Simulation summary

Formula, Space group, Case, Functional, Remark, Result
monoclinic HfO2, P2_1/c, "Nb_Hf-Sr_Hf associate, charge 0, spin 1/2, about C1 symmetry, nucleus: Nb with 7 O at 1.83 to 2.27 Å, part of the defect, 3.87 Å from the atom with the most spin", r2SCAN on HSE06 geometries, this charge is never the stable one, local spin population from Voronoi analysis 0.000 electrons
CH3CH2I* → C2H5* + I* on Ru(0001) already carrying 2.9 × 10¹⁴ CH2CHCH2/cm², -, in-plane cell area 1.02 nm², RPBE//rev-vdW-DF2, "the program warned about an electronic state; the reactant is unbound in this method, so this means little", energy barrier for the surface reaction from the adsorbed initial state 0.32 eV
α-cristobalite SiO2(101) with 4.9 F per nm², -, "etch step (*O)SiF3 + CF3(g) → *O• + SiF3(CF3)(g) (CF3• breaking the last Si-O back bond, from the Si side; once the site has reacted with 2 HF), 1.63 nm² cell", HSE06-D3(BJ)//r2SCAN+rVV10, not checked against measurements, reactant adsorption energy (negative if bound) -0.10 eV; ΔE_rxn with reactants and products at infinite separation 2.67 eV; energy of reaction from infinitely separated reactants to surface-bound products prior to desorption 2.30 eV; energy required to desorb the volatile reaction product 0.37 eV
amorphous indium gallium zinc oxide with an atomic ratio of In:Ga:Zn = 3:2:1, -, "O atom (bonded to 1 In, 1 Ga and 1 Zn at 1.84 to 2.06 Å), melt-quench model no. 8, without defects", LAK on r2SCAN geometries, such values missed their lab check; a learned potential made the glass, ¹⁷O quadrupolar coupling constant C_Q -3.02 MHz